Within PBE0@PBE, orthorhombic SnSiO4(110) surface [C2221] (10.2 Å thick layer) is found to have an IP of 10.12 eV.

tetragonal GeSi2C2Sn(100) surface [I-4m2] (5.2 Å thick layer) was studied in WC (remark: doubtful: the cells may differ in a second way, such as a distortion that only some of them made, so their differences needn't come from the stated change), where its N(E) within ~0.2 eV of EF equals 0.449 states/eV per atom.